| Crystal | Space group | Case | Functional | Remark | Result |
|---|---|---|---|---|---|
| Hf4In2CN | P-3m1, trigonal | - | PET-OMat-S (machine-learned potential) | - | Hill shear modulus 80.44 GPa; isotropic Young's modulus in the Voigt–Reuss–Hill (VRH) scheme 200.8 GPa; elastic stiffness coefficient c11 243.9 GPa; elastic stiffness coefficient c12 68.70 GPa; elastic stiffness coefficient c13 86.96 GPa; elastic stiffness coefficient c33 223.9 GPa |
| Hf2Ti2CrN5 | I4mm, tetragonal | - | DFT (r2SCAN) | - | total magnetic moment per atom 0.04 μB per atom |
| Nb2Ti2CN | Pm, monoclinic | - | rev-vdW-DF2 | doubtful: it includes the strain energy of another functional's geometry | formation energy per atom -0.97 eV atom⁻¹ |
| WSeTe | - | 2D slab, uniaxial Δa/a_0 = +3%, with a the shortest lattice vector | DFT-PBE | - | in-plane strain perpendicular to the loading direction -0.889 % |
| HgBi2TiO6 | P4mm, tetragonal | at 4 GPa | DFT (r2SCAN) | - | computed lowest direct band-gap energy E_dir 2.433 eV |
| Mo4FeCoB4 | P4/m, tetragonal | - | DFT-PBE | - | cell parameter a 5.723 Å; length of lattice vector c 3.183 Å; theoretical density 8.632 g/cm^3; mean nearest-neighbour distance 2.121 Å; minimum first-shell coordination distance d_min of Co 2.286 Å; maximum first-shell Co–neighbour separation r_max 2.286 Å |
| TeMoO6 | P4/mmm, tetragonal | - | PET-MAD-S 1.6 (machine-learned potential) | without LO-TO splitting | top zone-centre optical mode 922 1/cm |
| HfNb4C2N3 | R-3m, rhombohedral | - | DFT (r2SCAN) | - | average DOS within approximately ±0.2 eV of the Fermi level 0.390 states/eV per atom |